First-principles data

Compound, Symmetry, System, Theory, Remark, Result
GaAl2Sb3, P3m1, under 6 GPa pressure, PBEsol, without LO-TO splitting, ω_max(Γ) 358 cm^-1
Ba2SrZr3O9, P3m1, -, MACE-MPA-0 (machine-learned potential), -, E_form -3.4 eV per atom
Ca2Mg3La, P4/mmm, -, SevenNet-0 (machine-learned potential), without LO-TO splitting, ω_max(Γ) 171 cm^-1
CrFeCoSn, F-43m, -, r²SCAN, "doubtful: the cells may be in different spin or electronic states, so their differences needn't come from the stated change", E_form 0.2 eV per atom
K2NaIrH6, Fm-3m, -0.8% biaxial strain in the (110) plane, r²SCAN, -, lowest optical-branch frequency at the BZ center (negative for an imaginary mode) 129.1 cm^-1; direction-averaged optical dielectric constant 3.229; long-wavelength refractive index n∞ averaged over polarisation directions 1.797
Ti3MoCuNi, I4/mmm, -, EAM (force field), without LO-TO splitting, ω_max(Γ) 285 cm^-1
Ca2Ag8ZnHg, P-6m2, -, PBEsol, without LO-TO splitting, ω_max(Γ) 234 cm^-1
K3Cd2Cl7, I4/mmm, -, PBEsol, -, mean atomic volume 28 Å³/atom
CsRbK2ZnP2, R3m, -, PBEsol, doubtful, total (electronic + ionic) dielectric constant 9
WMoRu3Ir3, Amm2, -, r2SCAN+SOC, -, electronic density of states near the Fermi level (within about 0.2 eV) 0.492 states/eV per atom
Ni3Zn, Pm-3m, lattice fixed to that of Ni3Al, PBEsol+SOC, -, net spin moment 0.3 μ_B/atom
Ti2MoZr6N3, C2/m, under uniaxial strain of -3% in the [010] direction, r2SCAN+rVV10, -, mean atomic volume 17 Å³/atom
SrPtSi2, R-3m, -, r2SCAN+SOC, doubtful: it includes the strain energy of another functional's geometry, E_form -0.8 eV per atom
NbRuPt2, P4/mmm, -, PET-MAD-S 1.6 (machine-learned potential), -, stiffness matrix element C44 167.8 GPa; ν_VRH 0.238; polycrystalline longitudinal elastic wave velocity vl 5.201 km s⁻¹; transverse sound velocity vt of the polycrystalline aggregate 3.050 km s⁻¹; Debye temperature from elastic constants 407.1 K
Pt3Se8, R-3, -, LDA, -, electronic density of states near the Fermi level (within about 0.4 eV) 0.513 states/eV per atom
CrMn2Pt, P4/mmm, -, TM, doubtful, E_form -0.2 eV per atom
AgGeNO, Pmmn, -, PBEsol, -, electronic density of states near the Fermi level (within about 0.2 eV) 0.165 states/eV per atom; Hill shear modulus 49.86 GPa; VRH Young's modulus 131.7 GPa; ν_VRH 0.321; polycrystalline longitudinal elastic wave velocity vl 5.017 km s⁻¹; transverse sound velocity vt of the polycrystalline aggregate 2.577 km s⁻¹
orthorhombic AgCNS, Pnnm, -1% (001) biaxial strain, TM, doubtful: it relaxed to a cell whose proportions differ from the given one's by over 8%, energy difference ΔE with respect to the unstrained lattice 0.633 meV per atom; mean in-plane stress (negative in compression) -0.496 GPa
TiSiO4, I-4, -, rigid-ion Morse (force field), -, lowest optical-branch frequency at the BZ center (negative for an imaginary mode) 81.38 cm^-1
Ge2Sn2Si3C, Amm2, -, PET-MAD-S 1.6 (machine-learned potential), -, mean atomic volume 21 Å³/atom
VWGe, P-62m, -, HSE03, -, electronic density of states near the Fermi level (within about 0.2 eV) 0.352 states/eV per atom
NaSrAlH6, F-43m, -, DD-r2SCANH, -, calculated Eg^dir 4.882 eV
CuCd, Pnma, -, SevenNet-0 (machine-learned potential), without LO-TO splitting, ω_max(Γ) 187 cm^-1
CrSi2-type TaGe2, -, under 15 GPa pressure, HSE06, without LO-TO splitting, ω_max(Γ) 286 cm^-1